DFT results

orthorhombic YSc4S6 (Cmcm, No. 63) (gap: HSE06) was studied in an index that was given by hand (remark: with an index that was given by hand), where its mask's difference in best focus between two pitches equals 13.5 nm, its thickness for an optical density of 3 at 193 nm equals 57 nm, its contrast of the mask's dense lines equals 98.8 %, its film's refractive index n at 193 nm equals 3.60 and its film's extinction coefficient k at 193 nm equals 1.71.